Compound & Space group & Case & Method & Resistivity ρ at 300 K [μΩ·cm] & experimental value \\
\hline
Hf$_{2}$Ga & #140 & - & PBEsol & 34 & - \\
YAg$_{2}$Si$_{2}$ & #139 & - & r2SCAN & 12 & - \\
MoRh & P-6m2 & - & PBEsol & 12 & - \\
Y5Ag & P4/mmm & - & r2SCAN & 97 & - \\
Nb2AuC & P63/mmc & - & PBEsol & 17 & - \\
K & Im-3m & -1% biaxial strain in the (001) plane & PBEsol & 6 & unstrained K (Im-3m): resistivity 6.15 μΩ cm (DC) \\
RuCu$_{2}$Al$_{4}$ & #139 & - & PBEsol & 33 & - \\
Rh3NiAl4 & P4/mmm & - & PBEsol & 10 & - \\